DFT results

Within Stillinger-Weber (force field), Zn3CdSSeTe2 (#38) is found to have a transverse speed of sound in a polycrystal of 2.360 km/s and an elastic Debye temperature of 264.8 K.